Computed values

When V_O + N near the interface of a-HfO2 on a-SiO2 (a-HfO2 side of interface 1, d = 2.0 Å) is calculated with HISS (remark: one site in one model; a metastable level in HSE06; includes a wider rearrangement of the stack; the same calculation in HSE06 missed its lab check), the thermodynamic transition level ε(+3/+2) relative to the valence band maximum of amorphous HfO2 is 2.02 eV.

When extra O atom at an interstitial site near the amorphous HfO2/amorphous Al2O3 interface (5.8 Å deep in the a-HfO2 layer measured from interface 1, with bonds to 3 Hf and 1 O when charged +2, and to 4 Hf when charged -2) is calculated with DFT (r2SCAN) (remark: one site in one model; the glass itself may hold the carrier; includes a wider rearrangement of the stack; the defect moves or rebonds away from this site; not converged with the cell's size; its depth differs with its charge; the same calculation in HSE06 missed its lab check), the thermodynamic transition level ε(0/-2) relative to the valence band maximum of amorphous HfO2 is 0.48 eV.